Within GGA-PBEsol, Zr$_3$NiGa$_2$Al$_3$ in P$\bar{6}$2m, hexagonal is found to have a density of states within about 0.2 eV of the Fermi level of 0.743 states/eV per atom.
Within optB88-vdW, LaPtGaSi in Cmcm, orthorhombic is found to have a density of states within about 0.2 eV of the Fermi level of 0.431 states/eV per atom.